Simulation summary

Calculations on layered hexagonal (held flat) GaN with Sr on 12.5% of the cation sites and Ge on 12.5% of the cation sites (stress-free, one quasi-random Ga36Sr6Ge6N48 cell) with DFT (PBEsol) (remark: not checked against measurements) yield a lattice constant a of 3.436 Å and a lattice constant c of 4.756 Å.
Calculations on a perovskite SrHfO3 supercell of 8 formula units with 2 Sr replaced by Na and 1 O removed (lowest in energy of the configurations tested, no applied stress, space group Pm, referred to pseudocubic axes a ≤ b ≤ c) with r2SCAN+rVV10 (remark: not checked against measurements) yield a lattice constant a of 4.043 Å, a lattice constant b of 4.060 Å, a lattice constant c of 4.084 Å, a volume per formula unit of 67.03 Å³, a mean bond angle at the anions that join octahedra of 157.0 degrees and a largest deviation of a cell angle from 90° of 0.4 degrees.
With DFT (PBEsol), we obtain for ZB GaN containing 25% strontium and 25% titanium (cation basis) (zero stress, one Ga24Sr12Ti12N48 special quasirandom structure (SQS)) (remark: not checked against measurements) a lattice constant a of 4.771 Å.
Calculations on AlN:Mg,Ti (8.33 and 8.33 cat%, respectively), layered hexagonal structure with the layers fixed flat (on a wurtzite-phase (0001) template at -2% epitaxial strain, single quasirandom Al40Mg4Ti4N48 supercell) with DFT (PBEsol) (remark: not checked against measurements) yield a lattice constant a of 3.093 Å and a lattice constant c of 4.506 Å.
With DFT (PBEsol), we obtain for cubic rocksalt (B1) AlN with strontium and silicon substituting 8.33% and 8.33% of the cations, respectively (zero stress, one Al40Sr4Si4N48 special quasirandom structure (SQS)) (remark: not checked against measurements) a lattice constant a of 4.174 Å.
Calculations on wurtzite-structure ZnS with 25% of its cation sites occupied by Mg (zero stress, one Zn36Mg12S48 special quasirandom structure (SQS)) with HSE06 hybrid DFT (remark: not checked against measurements) yield a lattice constant a of 3.882 Å and a lattice constant c of 6.327 Å.
With DFT-LDA, we obtain for cubic rocksalt (B1) AlN with zinc and tin substituting 8.33% and 8.33% of the cations, respectively (zero stress, one Al40Zn4Sn4N48 special quasirandom structure (SQS)) (remark: not checked against measurements) a lattice constant a of 4.092 Å.
Calculations on zb-ZnO:Mn with Mn on 4.17% of cation sites (zero stress, one Zn46Mn2O48 special quasirandom structure (SQS)) with r2SCAN meta-GGA (remark: not checked against measurements) yield a lattice constant a of 4.560 Å.
Calculations on ZB GaN containing 12.5% magnesium and 12.5% germanium (cation basis) (zero stress, one Ga36Mg6Ge6N48 special quasirandom structure (SQS)) with DFT (PBEsol) (remark: not checked against measurements) yield a lattice constant a of 4.514 Å.
Calculations on zinc blende ZnO with Co on 4.17% of the cation sites (stress-free, one quasi-random Zn46Co2O48 cell) with DFT (PBEsol) (remark: not checked against measurements) yield a lattice constant a of 4.546 Å.
With DFT (PBEsol), we obtain for rock salt GaN with Ca on 4.17% of the cation sites and Sn on 4.17% of the cation sites (stress-free, one quasi-random Ga44Ca2Sn2N48 cell) (remark: not checked against measurements) a lattice constant a of 4.268 Å.
With RPBE, we obtain for TaAl3 (tantalum trialuminide) (space group I4/mmm) (D0_22 structure, held at a fixed hydrostatic pressure of 4 GPa) a lattice constant a of 3.844 Å and a lattice constant c of 8.523 Å.